PBEsol ΔSCF on r2SCAN+rVV10 geometries run on NH2- and NH-covered beta-phase Si3N4(0001) (6.0 and 6.0 per nm², respectively), surface N atom (bonded to 2 H and Si, and to Zn of the adsorbate; level with the adsorbate-free surface's top heavy atom) beside intact adsorbed ZnMe2, θ = 0.67 nm⁻² (remark: its lab check passed, but had no case like this) finished: EB(N 1s) (adsorbate-free surface E_vac = 0, calibrated to one experimental line) = 402.45 eV, EB(N 1s) − EB(substrate N 1s) = 1.89 eV